Computed values

r²SCAN predicts that Cd-doped BAs (F-43m, 5.7×10²⁰ cm⁻³, 1.56% of B sites substituted) (periodic array of neutral dopants, at the undoped r2SCAN lattice, site symmetry -43m) (remark: not checked against measurements) has a mean Cd nearest-neighbour bond length of 2.387 Å, a displacement Δr of Cd relative to the host lattice site of 0.00 Å and an average distance from the original host atom to its nearest neighbors before substitution of 2.072 Å.
r²SCAN on PBEsol geometries predicts that a random distribution of Sn on the Al sublattice of Al in Fm3̄m (12.0 per 100 lattice sites) has a g(E_F), electronic density of states per atom at the Fermi level of 0.40 states/(eV atom).
r²SCAN with HSE06 band edges gives Sr on Hf's site in HfZrO4 in Cmmm (with the pure elements as reservoirs) (remark: not checked against measurements) a defect formation enthalpy with the Fermi energy at midgap of 4.41 eV and a thermodynamically stable charge state at E_F = E_VBM + E_g/2 of -2 e.
ωB97M-V/SMD//B3LYP-D4 predicts that the fourth transition state in the aqueous cleavage of the Si-N bond of Si(NH2)F2-NHSiH3 (a cluster model of silicon nitride) by H3PO4 with H3O⁺ (3 further explicit waters, etchant at 1 mol/L, its parts already together, associative path; at this point: H transfer) has a Wiberg bond order (WBO) of the silicon–nitrogen bond to the leaving group of 0.47, a partial charge on the central Si from IAO population analysis of 1.89 e and a q_IAO(leaving N) of -0.92 e.
PBEsol on r²SCAN geometries predicts that vacancy-mediated chromium diffusion in AlRh in Pm3̄m (on Rh's site, paired with a vacancy of Rh) (remark: the same calculation in r2SCAN missed its lab check; an upper bound) has an extrinsic diffusion activation energy (fixed vacancy concentration) of 3.48 eV.
RPBE on rescaled rev-vdW-DF2 geometries gives subsurface interstitial F under the Si-terminated PtSi(011) surface (axes b < a < c, the most weakly bound atom of an adsorbed layer of 5.1 F atoms/nm² (4 per cell), with the others left on the surface, most stable site 2.37 to 4.73 Å deep) (remark: the same calculation in rev-vdW-DF2 missed its lab check on pure metals) an energy relative to adsorbed F of 3.95 eV.
PBEsol on HSE06 geometries gives the point defect Hg_Si in α-quartz O₂Si (charge -1, spin 1/2, about C2 symmetry, nucleus: Si with 4 O at 1.60 to 1.62 Å, 6.23 Å from the atom with the most spin, mean of 2 alike) (remark: the isotropic part lacks core polarization) an A_iso(²⁹Si) of -2.50 MHz and an anisotropic ²⁹Si hyperfine constant b (A∥ = a + 2b) of -0.34 MHz.
LAK on r²SCAN geometries predicts that an O atom (bonded to 1 In and 3 Zn; 2.91 Å from the defect) at interstitial H (charge -1; as a hydroxyl; nearest metals Zn at 2.4 Å, Zn at 2.5 Å, Zn at 2.7 Å, Zn at 2.8 Å and Zn at 2.8 Å) in amorphous InZnO_x (In/Zn = 1/5) (remark: such values missed their lab check; a learned potential made the glass; it may ionize in a larger cell; metals trap two of the electrons, and in HSE06 such forms are almost never as stable as charge +1) has a nuclear quadrupole coupling constant C_Q of ¹⁷O of -2.20 MHz.
r²SCAN predicts that a Si dangling bond (backed by two O and one Si) with added CH3 near the interface of SiO2 on Si(001) (model 2) (0.9 Å into the amorphous SiO2 from interface 1) (remark: one site in one model; shallow levels aren't counted; a lower structure may be missing; its depth differs with its charge) has a q for all E_F within the Si band gap of 0.00 e.
HISS predicts that interstitial O in amorphous In-Ga-Zn oxide (In:Ga:Zn = 2:1:2) (at a site where it rests at charge 0 as a peroxide ion, with O bonded to Ga at 1.88 Å, In at 2.24 Å, and O bonded to In at 2.19 Å, In at 2.24 Å, Fermi level at the conduction band minimum, against ½O2) (remark: a learned potential made the glass; not checked against measurements, and a related check on crystals missed; one site in one model) has a formation energy in charge state 0 of 0.79 eV.
optB88-vdW//rev-vdW-DF2 gives the reaction Ir(MeCp)(cod)* → Ir(cyclo[CCH2CH2CHCHCH2CH2CH])(MeCp)* + H* on Ir(111) precovered with 5.6 CO per nm² (1.61 nm² cell, cod: 1,5-cyclooctadiene) (remark: the same calculation in rev-vdW-DF2 missed its lab check on clean surfaces' barriers; any barrier to entering the layer is left out) a TS energy vs. gas-phase reactant of -0.59 eV.
DFT-LDA gives anatase TiO₂ co-doped with 1 Mg and 1 W on Ti sites per 16 formula units (lowest arrangement found, stress-free, space group Pmm2, the ideal anatase cell's axes a ≤ b) (remark: not checked against measurements; includes local shifts around the defects) a mean Ti polar displacement along the a axis of 0.000 Å, a mean Ti polar displacement ⟨u_b⟩ of 0.000 Å, a site-averaged Ti polar displacement δ_c of 0.008 Å and an ionic polarisation (point-charge model, formal valences) of 1.9 μC/cm².
HSE06 at r²SCAN's lattice predicts that the Zr_Y–Oᵢ pair in C-type O₃Y₂ (charge -2, C1 symmetry) has an O-Zr bond distance at the defect site of 2.057 Å.
r²SCAN gives dangling bond on a Si atom bonded to three Si, with added SH, near the interface of HfO₂ on Si(001) (0.7 Å into the Si from interface 2, the lower (001) face of Si against HfO2) (remark: one site in one model; the site was built around H, so may be tight; a lower structure may be missing; the passivant also bonds to other atoms; a nearby site is lower; a lower state of another sort isn't counted; its depth differs with its charge; not checked against measurements) a passivation reaction energy (negative if exothermic) exchanging atoms with orthorhombic S8 and H2 molecules (Fermi level at mid-gap of Si) of -1.80 eV and a H₂S passivation energy E_pass with 1/2 H₂ evolved (E_F = E_v + E_g/2 of Si, exothermic if negative) of -1.52 eV.
LAK ΔSCF on r²SCAN geometries predicts that an O atom (neighbours Ga at 1.82 Å (which has 4 O), Ga at 1.86 Å (4 O), In at 2.23 Å (6 O); 2.54 Å from the defect) at an O vacancy with one H 2.3 Å away (charge +1; as H on metal; the missing O was bonded to 1 In, 1 Ga and 2 Zn; the metals nearest to the vacant site are Ga at 2.0 Å, Zn at 2.2 Å, Zn at 2.4 Å, In at 3.0 Å and Ga at 3.1 Å) in amorphous form of InGaZnO₄ (remark: not checked against measurements; a learned potential made the glass; without the cell's charged background, about 0.2 eV higher per unit of positive charge) has an O 1s BE shift vs. mean O BE of the defect-free film of 0.54 eV.
DD-r²SCAN predicts that the Al_Ga–P_N pair in wurtzite GaN in P6₃mc (net spin 1 μB at charge +1 and 0 μB at charge 0) (remark: the pair isn't bound at some charges; from an extrapolated curve; such values missed their lab check) has a relaxation energy in charge state +1, from the equilibrium geometry of charge state 0 of 0.37 eV and a Huang–Rhys S of the final charge state +1 after a vertical transition at the geometry of charge state 0 of 8.0.
HSE predicts that Ag on Zn's site in zinc-blende ZnS in F-43m (net spin 1 μB at charge 0 and 0 μB at charge -1) (remark: such values missed their lab check) has a relaxation energy in charge state 0, from the equilibrium geometry of charge state -1 of 0.22 eV, a Huang–Rhys S of the final charge state 0 after a vertical transition at the geometry of charge state -1 of 10, an effective phonon energy ħΩ in charge state 0, along the 0/-1 configuration coordinate of 17 meV, a relaxation energy in charge state -1, from the equilibrium geometry of charge state 0 of 0.25 eV, a Huang–Rhys S of the final charge state -1 after a vertical transition at the geometry of charge state 0 of 11 and an effective phonon energy ħΩ in charge state -1, along the 0/-1 configuration coordinate of 18 meV.
HSE06 on r²SCAN geometries gives a Zn atom (bonded to 4 O; 3.35 Å from the defect) at interstitial H (charge +1; as a hydroxyl; nearest metals In at 2.7 Å, In at 2.8 Å, Zn at 2.9 Å, Zn at 2.9 Å and Ga at 3.1 Å) in amorphous In-Ga-Zn oxide (In:Ga:Zn = 1:1:2) (remark: such values missed their lab check; a learned potential made the glass) a C_Q(⁶⁷Zn) of -18.5 MHz.
optB88-vdW//rev-vdW-DF2 predicts that the reaction Al(acac)I* → Al(acac)* + I* on Al-terminated NiAl(100) (acac: acetylacetonate) (remark: the same calculation in rev-vdW-DF2 missed its lab check; close to its periodic image, so may depend on the cell's size) has an intrinsic activation energy of the surface step, from the adsorbed reactant of 0.50 eV.
DD-r²SCAN gives the point defect Geᵢ in cubic O₃Sc₂ in Ia3̄ (in the lowest form on its migration path) (remark: not checked against measurements) a lowest principal value of the elastic dipole tensor for q = +4, E_F = E_VBM (positive = expansive) of 12.9 eV, a middle of the three eigenvalues of the elastic dipole P, charge state q = +4, Fermi level pinned at the VBM, P > 0 for expansion of 12.9 eV and a largest eigenvalue of the defect force-dipole tensor at charge +4, with the Fermi level at the valence band edge (positive when the defect expands the lattice) of 16.5 eV.
r²SCAN+rVV10 gives monoclinic P21/c Hf₀.₇₅Zr₀.₂₅O₂ with 6.25% cation-site Ca doping and 3.12% of O sites vacant for charge compensation (stress-free, one quasi-random Hf23Zr7Ca2O62 cell) a Ca effective coordination number of 5.8, a mean bond distance of Ca to its bonded neighbours of 2.275 Å, a Hf effective coordination number of 6.6, a mean bond distance of Hf to its bonded neighbours of 2.124 Å, a Zr effective coordination number of 6.4 and a mean bond distance of Zr to its bonded neighbours of 2.125 Å.
r²SCAN+rVV10 gives the reaction AsH2* + H* → AsH* + H2(g) (elimination from an adsorbed fragment; the group's H leaves with the other site's H) at two bonded surface atoms (Ge-AsH2 and Ge-H) on otherwise H-covered Si(110) (1.25 nm² cell) (remark: not checked against measurements; the path's product lies well above the lowest) an E_a,rev (from adsorbed products) of 0.06 eV.
TASK on r²SCAN geometries gives Zn₂SnO₄ (P₄₁₂₂) with 25% Ce substitution for Sn (3.1×10²¹ cm⁻³) (periodic array of neutral dopants, at the undoped r2SCAN lattice, no spin-orbit coupling) (remark: not checked against measurements) an energy of the lowest VBM-derived level in the doped crystal relative to the undoped VBM of -0.070 eV, a lowest-sublevel spectral weight of the split valence band edge E_v of 38 %, a ΔE on doping of the 2nd-lowest split VBM level of -0.010 eV, a spectral weight of the second-lowest VBM-derived level of 22 %, a ΔE on doping of the third-lowest level into which the VB edge splits of 0.085 eV and a third-lowest split VB-edge level spectral weight of 34 %.
LAK on r²SCAN geometries gives an O atom (bonded to 2 In and 1 Ga; 3.58 Å from the defect) at an O vacancy (charge 0; the missing O was bonded to 1 In and 2 Ga; nearest metals In at 1.8 Å, Ga at 1.8 Å, Ga at 2.7 Å, Ga at 3.0 Å and In at 3.6 Å) in amorphous InGaO_x (In/Ga = 2/1) (remark: such values missed their lab check; a learned potential made the glass; the structure isn't a minimum in HSE06; it may ionize in a larger cell; the sign means little, as η is near 1) a nuclear quadrupole coupling constant C_Q of ¹⁷O of 4.60 MHz.